DFT results

Calculations on F-43m ZnS(110) on I41/amd TiO2(101) with r2SCAN+rVV10 with HSE06 band edges yield a valence band offset E_v(ZnS) − E_v(TiO2) of 2.08 eV and a conduction band offset E_c(ZnS) − E_c(TiO2) of 1.89 eV.
With r2SCAN+rVV10 with HSE06 band edges, we obtain for a tetragonal CuInSe2(110)/tetragonal CuGaSe2(110) heterostructure a valence band offset E_v(CuInSe2) − E_v(CuGaSe2) of 0.06 eV.
With r2SCAN+rVV10 with HSE06 band edges, we obtain for P63mc GaN(10-10) on P-3m1 MgO2H2(0001) a valence band offset E_v(GaN) − E_v(MgO2H2) of 2.89 eV and a conduction band offset E_c(GaN) − E_c(MgO2H2) of -0.46 eV.
Calculations on an orthorhombic NdScO3(100)/orthorhombic SrTa2O6(100) heterostructure with r2SCAN+rVV10 with HSE06 band edges (remark: 4f levels left out) yield a valence band offset E_v(NdScO3) − E_v(SrTa2O6) of 0.43 eV and a conduction band offset E_c(NdScO3) − E_c(SrTa2O6) of 1.75 eV.